Calculated properties

Calculations on a Cd_Ga center (next to 3 As and 1 P) in ordered Ga0.6Al0.4P0.4As0.6 (space group C2) (1 in 9) with DFT-r2SCAN yield a lattice constant a of 12.55 Å, a lattice constant b of 5.591 Å, a lattice constant c of 8.883 Å, a mean distance from the doped site to its 4 nearest neighbours of 2.575 Å and a change in volume per atom of 1.349 %. Calculations on a Co_Pd center in PdTeI (space group P4_2/mmc) (1 in 8) with DFT-PBEsol yield a substitution energy of 0.2 eV.